First-principles data

| compound | space group | case | method | remark | calculated band gap [eV] | experimental value |
|---|---|---|---|---|---|---|
| SnPb3Cl8 | #8 | - | mBJ | - | 3.91 | - |
| Li3VS2Se2 | #35 | - | HSE06 hybrid DFT | - | 2.69 | - |
| AlP | #187 | - | r2SCAN meta-GGA | - | 0.00 | AlP (phase not stated): band gap 2.5 eV (indirect, at low temperature) |
| Ge3SeTe2 | #71 | - | optB88-vdW | - | 0.41 | - |
| Mg4VSbAs6 | Cm | - | OFR2 | - | 0.00 | - |
| Au2S | #224 | at 1 GPa | M05-2X | - | 5.28 | - |
| TiVAs | #129 | - | SOGGA | - | 0.00 | - |
| tetragonal ZrO2 | - | +3% uniaxial strain along [100], other dimensions held | TM | - | 3.85 | unstrained ZrO2 (tetragonal, P42/nmc): band gap 5.8 eV |
| BiGaO3 | Pcca | +2.4% uniaxial strain along [001] | DFT (PBEsol) | - | 1.86 | - |
| V4Cr | #166 | - | r2SCAN+rVV10 | - | 0.00 | - |
| Cs2NaAlF6 | #225 | - | evGW@r2SCAN | - | 12.15 | - |
| GeTaSi2C3Sn | Cm | - | HSE12s | - | 0.00 | - |
| NaS | Immm | - | GLLB-SC | - | 2.54 | - |
| ilmenite-type ZnTiO3 | - | - | CAM-B3LYP | - | 8.06 | band gap 3.06 eV |
| InTiF5 | #44 | - | r2SCAN meta-GGA | doubtful: two programs disagree under PBEsol | 1.57 | - |
| K5NaO2S | #8 | - | HSE06 hybrid DFT | - | 2.13 | - |